{"formula": "hydroxylated monoclinic ZrO2(-111), with 4.5 bridging OH per nm²", "case": "surface Zr atom (bonded to 6 O, and to O of the adsorbate; 1.2 Å below the adsorbate-free surface's top heavy atom) beside the adsorbed product of the step (O)2Zr(NEtMe)2* + H2O → (O)2Zr(NEtMe)(OH)* + HNEtMe (earlier: Zr(NEtMe)4 binds at O-H and loses NEtMe as HNEtMe, then the grafted group loses NEtMe as HNEtMe to another O-H), coverage 0.75 per nm²", "xc": "HSE06 ΔSCF on r2SCAN+rVV10 geometries", "remark": "its lab check passed, but had no case like this; the product may have lower forms; less sure for a transition metal in a compound", "Zr 3d5/2 CLS relative to the substrate component [eV]": 0.32}